DFT results

* NaBe4As3 (P4/mmm): r²SCAN0 calculated VBM–CBM gap 1.7 eV
* BaHBrCl (Pm, No. 6): DFT (PBEsol) calculated VBM–CBM gap 5.0 eV
* Nb$_2$ZrSi$_2$C$_5$ (P3m1, No. 156): MS-PBEl calculated VBM–CBM gap 0.0 eV
* In2Ga2PAs3 (Pmm2): DD-RSH-CAM calculated VBM–CBM gap 0.8 eV
* ZrRb$_2$Br$_6$ (Fm-3m, No. 225): hybrid DFT (HSE06) calculated VBM–CBM gap 3.8 eV
* SnMgO$_2$ (I4mm, No. 107): TASK calculated VBM–CBM gap 3.6 eV
* MnFe2ZnN (P4/mmm), +2% biaxial strain in the (110) plane, other dimensions held: hybrid DFT (HSE06) calculated VBM–CBM gap 0.0 eV
* AgCuLa$_4$Mg$_6$ (Fmm2, No. 42): HSE03 calculated VBM–CBM gap 0.0 eV
* Sc$_2$S$_3$ (C2/m, No. 12): r²SCAN-L calculated VBM–CBM gap 1.2 eV; vs expt.: Sc2S3 (Fddd): band gap 2.8 eV
* SnZn$_2$GeN$_4$ (I-4, No. 82), +1% uniaxial deformation along [001], cell otherwise fixed: mBJ calculated VBM–CBM gap 1.9 eV
* Nb3Ru4Cu (I4/mmm), -1.2% biaxial strain in the (001) plane: DFT (PBEsol) calculated VBM–CBM gap 0.0 eV
* Zn$_3$CdS$_3$Te (P3m1, No. 156): AM05 calculated VBM–CBM gap 0.2 eV